HSE06 predicts that the O_{N}–Ti_{Al} complex in AlN (charge 0, spin 1, about Cs symmetry, nucleus: Al with 4 N at 1.85 to 1.90 Å, 3.19 Å from the atom with the most spin) has a ²⁷Al nuclear quadrupole coupling constant (NQCC) of -4.03 MHz, an EFG asymmetry parameter η of 0.27, a net spin within the atom's Voronoi cell of 0.013 electrons, a s-projected spin magnetization within the atom's PAW sphere of 0.001 electrons, a p contribution to the site's PAW-sphere spin magnetisation of 0.002 electrons and an integrated d spin density inside the atomic PAW sphere of 0.002 electrons.

r2SCAN on HSE06 geometries gives the N_{B} defect in h-BN (at the measured lattice, charge -1, spin 1/2, about Cs symmetry, nucleus: B with 3 N at 1.38 to 1.48 Å, 2.84 Å from the atom with the most spin, mean of 2 alike) (remark: a lower, rearranged state exists) a ¹¹B nuclear quadrupole coupling eQV_zz/h of 3.65 MHz and a net spin within the atom's Voronoi cell of 0.017 electrons.